| formula | space group | functional | incompressibility [GPa] |
|---|---|---|---|
| ZnHgMg2Se4 | I-42m | WC | 54 |
| ScAuAgGa | F-43m | PET-OMAD-S (machine-learned potential) | 105 |
| MgZrPdCu | F-43m | PET-OMat-S (machine-learned potential) | 109 |
| SnPbGe6Se6Te2 | Pm | MACE-MPA-0 (machine-learned potential) | 29 |
| RhLiK2F6 | Fm-3m | PBEsol | 53 |
| MnFeNi6 | P4/mmm | r²SCAN | 201 |
| Ga3InTeSe3 | Cm | rVV10 | 27 |
| Ni3Pd2Pt2Fe | P2/m | r²SCAN | 201 |
| V2Mo5 | C2/m | PBEsol | 259 |
| Sn6In5 | C2/m | r²SCAN | 44 |
| NiRhV4Ta2 | Pm | PBEsol | 224 |
| RhFe2Ti | F-43m | PBEsol | 213 |
| ZrTaAlC | P63mc | HSE12s | 173 |
| GaInAg2Sr | Imm2 | PET-OMat-S (machine-learned potential) | 47 |
| ordered Rb0.4Na0.6Br | C2/m | PBEsol | 17 |
| InRu3Sc2 | Cmmm | PET-OMAD-S (machine-learned potential) | 154 |
| Mo3Cu | Pm-3n | GAM | 224 |
| ordered Zr0.75Ti0.25Pd3 | P-3m1 | EAM (force field) | 155 |
| LiNa3B4C4 | P-6m2 | PET-OMAD-S (machine-learned potential) | 120 |
| Ga3Co2Ti | Cmcm | MACE-MPA-0 (machine-learned potential) | 109 |
| AlRu4Hf3 | Pmmm | PBEsol | 215 |
| ZnPd2Si2 | C2/m | r²SCAN | 132 |
| Zr4ScN5 | I4/m | PBEsol | 260 |
| AuFeSb4 | P2_1/c | MACE-MPA-0 (machine-learned potential) | 64 |
| Y4BSeS2 | Cmmm | r²SCAN | 88 |
| Rb3NbS2Te2 | Fmm2 | r²SCAN | 14 |
| Mg2GePbP4 | I-4 | MACE-MPA-0 (machine-learned potential) | 64 |
| Rh4FeSi2 | R-3m | PET-OMat-S (machine-learned potential) | 196 |
| CuMgCa | P4/nmm | PBEsol | 42 |
| Sc2GeN | P63/mmc | PET-OMat-S (machine-learned potential) | 113 |
| Mg2Cd2HgS5 | Cm | MACE-MPA-0 (machine-learned potential) | 52 |
| Bi2Ag3Rb2Cs | R-3m | HSE06 | 16 |